DFT results

Cr₃CoS₄Br₄ [Amm2, no. 38]
functional: rev-vdW-DF2
unit-cell parameter a: 4.641 Å
lattice constant b: 6.958 Å
c lattice constant: 15.88 Å
density: 4.291 g/cm³
average nearest-neighbour interatomic distance: 2.368 Å
avg. interlayer spacing: 7.941 Å

W₂MoSi₆ [Fmmm, no. 69]
functional: r2SCAN meta-GGA
remark: doubtful
DOS near EF (about ±0.2 eV): 0.069 states/eV per atom